| formula | case | theory | result |
|---|---|---|---|
| gaseous In(O2CH)3⁺ | doublet, rearranged, cation of: tris(formato)indium | ωB97X-D3(BJ) | zero-point energy 1.907 eV |
| gaseous IrI4⁺ | singlet, cation of: iridium tetraiodide | ωB97X-D3(BJ) | zero-point energy 0.074 eV; lowest harmonic wavenumber 37 cm-1; highest harmonic wavenumber 258 cm-1 |
| gaseous Hf(iPr)Cl3⁻ | doublet, anion of: trichloro(isopropyl)hafnium | ωB97X-D3(BJ) | zero-point energy 2.579 eV |
| gaseous InOCl | name: chlorooxoindium | ωB97X-D3(BJ) | zero-point energy 0.093 eV |